At the r2SCAN+rVV10 level, a surface Si atom (bonded to 3 Co and 3 Si, and to O of the adsorbate; 0.1 Å below the adsorbate-free surface's top heavy atom) beside reacted CF3COOH (split into OH (on Co and Si) and C2F3O (on Co and Si)) on Si-terminated bare CoSi₂(111) surface (outermost trilayer Si-Co-Si) (coverage 0.91 per nm²) (remark: other products may be lower) shows a shortest Si–Co bond of 2.23 Å, a largest bond length d(Si–Co) of 2.35 Å, a shortest Si–Si bond length of 2.53 Å, a longest Si-Si bond distance of 2.61 Å and a Si–O bond length to the adsorbate of 1.77 Å.